Crystal, Space group, Case, Theory, Remark, Result
MgO, -, "chlorine atom occupying an oxygen lattice site (Cl_O), charge +1, atom: Mg with 5 O at 1.94 to 2.12 Å and 1 Cl at 2.32 Å, 2.3 Å from the defect", HSE06 ΔSCF on r2SCAN geometries, "such values missed their lab check, which had only other elements; the frozen core may make Mg's shifts 10 to 20% too large", Mg 2p core-level binding energy shift from the defect-free crystal 0.66 eV
quartz (SiO₂), P3₂21, "magnesium–carbon defect pair (Mg_Si–C_Si), charge -2, atom: Mg with 4 O at 1.89 to 1.93 Å, part of the defect", HSE06 ΔSCF on r2SCAN geometries, "such values missed their lab check, which had only other elements; the frozen core may make Mg's shifts 10 to 20% too large", Mg 2p binding energy minus that of magnesium substituting for silicon in charge state -2 0.51 eV